We ran DFT-LDA on Mg$_{2}$HgSeTe$_{2}$ in Cm and found that its calculated energy gap is 0.83 eV.

When Sc$_{3}$BiSeTe$_{5}$ in Cm is calculated with rVV10 (remark: without LO-TO splitting), the highest Γ-point phonon frequency is 242 cm⁻¹.

We ran r2SCAN+D3(BJ) on HfN$_{2}$O$_{6}$F$_{2}$ in P-3m1 and found that its ΔH$_{f}$ is -1.02 eV per atom.

We ran PET-OMAD-S (machine-learned potential) on CdAs2 in I4122 (-0.8% uniaxial strain along [001]) (remark: without LO-TO splitting) and found that its highest Γ-point phonon frequency is 248 cm⁻¹.